Calculated properties

We ran r²SCAN on the (302) surface plane of HfOZr in P21/c and found that its work function is 3.2 eV. We ran r²SCAN on the (131) surface plane of InMg2Rh3 in Cmmm and found that its work function is 4.4 eV.